First-principles data

According to optB86b-vdW, monolayer H-MoTe2 on a polar monolayer of α-In2Se3 (2×2 on √3×√3 cells, rotated by 30°, the polar layer strained to fit, as the polar layer's dipole switches from away from H-MoTe2 to toward it) (remark: not checked against measurements; rough, as the gap is nearly or fully closed) has a shift of the electrostatic potential in the vacuum above relative to that in the vacuum below of 1.891 V.